Simulation summary

crystal, space group, theory, remark, net spin moment [μB per atom]
MgHg₂Cd₂Te₅, C2, r²SCAN, -, 0.0
LiAlSi, F4̄3m, r²SCAN, -, 0.0
InGa₂AlO₆, C2/c, HSE, -, 0.0
FeCo₄Ni₈, C2/m, r²SCAN, -, 1.2
BaNi2F6, P-31m, r2SCAN+U, the magnetic order is undecided, 0.4
CdSnBi₂, I4̄2d, r²SCAN, -, 0.0
Y₂Co₃Si, R3̄m, GGA-PBEsol, -, 0.0
CrTi₃Te₈, R3̄m, r2SCAN+rVV10, -, 0.0
SrCu₂O₂, I4₁/amd, r2SCAN+U, -, 0.0
Cd₂TeSe, P4̄m2, r²SCAN, -, 0.0
PrPd₂Cu₃, Imm2, r²SCAN, 4f moments left out, 0.0
FeGaTeO₆, P3̄1c, r²SCAN, -, 0.0
Cu₇GaAl₄, C2/m, r²SCAN, -, 0.0
K₂Zr(BO₃)₂, R3̄m, r²SCAN, -, 0.0
KPbBi, Imm2, r2SCAN+rVV10, -, 0.0
Hg₈Cd₇NbTe₈S₈, P1, r2SCAN+rVV10, the magnetic order is undecided, 0.0
Ni₂Ge, P6₃/mmc, r²SCAN, -, 0.0
Hf4N5, I4/m, r2SCAN+rVV10, -, 0.0
LaFe₂Al₁₀, Cmcm, r²SCAN, -, 0.0
pyrochlore Lu2Ti2O7, Fd-3m, HSEsol, -, 0.0
KAsO₃, P1̄, r²SCAN, -, 0.0
TlIn₃S₅, C2/m, r²SCAN, -, 0.0
NpHBr₂, P6₃/mmc, r2SCAN+rVV10, -, 0.0
Y₆Sb₅Se, C2/m, r²SCAN, -, 0.0